Cd3STe4Zn2 (Imm2) was studied in Stillinger-Weber (force field), where its bulk modulus equals 49 GPa. the cesium strontium indium iodide CsSrInI6 (P312) was studied in optB88-vdW (remark: doubtful: it relaxed to a cell whose proportions differ from the given one's by over 8%), where its bulk modulus equals 11 GPa. Pb2SeSn3Te4 (C2/m) was studied in PBEsol, where its bulk modulus equals 47 GPa. Within PET-OMAD-S (machine-learned potential), HfSSe (Pnma) is found to have a bulk modulus of 81 GPa. the cobalt aluminum indium germanide Co4AlIn2Ge (Pmmm) was studied in PBEsol, where its bulk modulus equals 163 GPa. Within MACE-MPA-0 (machine-learned potential), CdSiGeO5 (C2/c) (remark: doubtful: the cell is unstable against strain in DFT) is found to have a bulk modulus of 139 GPa. Within PBEsol, Zr2AgAl2 (P4/mbm) is found to have a bulk modulus of 115 GPa. Within PET-MAD-S 1.6 (machine-learned potential), MgCdZnTe2Se (C2) is found to have a bulk modulus of 43 GPa. Within PBEsol, the titanium tantalum carbide TiTaC (I41md) is found to have a bulk modulus of 205 GPa. Within GFN1-xTB (tight binding), AsGa2InP2 (I-4m2) is found to have a bulk modulus of 70 GPa. Within PET-OMAD-S (machine-learned potential), B5N4Sb (I-4) is found to have a bulk modulus of 218 GPa. Within PBEsol, the barium magnesium oxide Ba3MgO4 (Pm-3m) is found to have a bulk modulus of 84 GPa. LaAgOS (lanthanum silver oxysulfide) (P4/nmm) was studied in r²SCAN, where its bulk modulus equals 80 GPa. Cu2NiPt intermetallic (P4/mmm) was studied in EAM (force field), where its bulk modulus equals 180 GPa. the strontium palladium phosphide SrPdP (P-6m2) was studied in PBEsol, where its bulk modulus equals 83 GPa. the strontium palladium phosphide SrPd2P4 (I4/mmm) was studied in HSE06, where its bulk modulus equals 99 GPa. the magnesium ruthenium gallium germanide Mg3RuGa3Ge2 (P-62m) was studied in PBEsol, where its bulk modulus equals 76 GPa. Within r2SCAN+rVV10, STe7Zr4 (P3m1) is found to have a bulk modulus of 31 GPa. Within PBEsol, Cu8SF6 (R-3) is found to have a bulk modulus of 68 GPa. the barium copper germanide BaCuGe3 (I4mm) was studied in HSE12, where its bulk modulus equals 64 GPa. ScTaTiFe3 intermetallic (I4/mmm) was studied in PBEsol, where its bulk modulus equals 191 GPa. ZrNb3S8 (P-3m1) was studied in HSE06+D3(BJ), where its bulk modulus equals 57 GPa. BaRhZn2 intermetallic (R-3m) was studied in HSE06, where its bulk modulus equals 55 GPa. Within rVV10, HfPtS2Se2 (C2/m) is found to have a bulk modulus of 38 GPa. Within PET-OMat-S (machine-learned potential), Sc3TiRh2 intermetallic (P4mm) is found to have a bulk modulus of 81 GPa. Within PBEsol, the barium scandium zirconium oxide Ba2ScZrO6 (Fm-3m) is found to have a bulk modulus of 141 GPa. Within PBEsol, B2GeO3S3Zr (P1) is found to have a bulk modulus of 43 GPa. La2Ru2Zn intermetallic (Immm) was studied in MACE-MPA-0 (machine-learned potential) (remark: doubtful: the cell is unstable against strain in DFT), where its bulk modulus equals 87 GPa. the lanthanum rhodium nickel boride LaRh2NiB (P4/mmm) was studied in HSE06, where its bulk modulus equals 170 GPa. Within PBEsol, GaPOS3 (P1) is found to have a bulk modulus of 26 GPa. Within PET-MAD-S 1.6 (machine-learned potential), the thallium lead gallium chloride TlPbGaCl6 (P3) is found to have a bulk modulus of 16 GPa. Within PBEsol, the rubidium iron iridium arsenide Rb2Fe3IrAs4 (C222) (remark: doubtful) is found to have a bulk modulus of 51 GPa.